DFT results

Within PBEsol, Hf8FeCoZn2 (I4/mmm) is found to have an energy of mixing from Hf4FeZn and Hf4CoZn in the P4/mmm structure of 0.511 meV/atom, a Poisson's ratio (Hill average) of 0.302, a longitudinal speed of sound in a polycrystal of 4.045 km/s, a transverse speed of sound in a polycrystal of 2.154 km/s and an elastic Debye temperature of 273.3 K.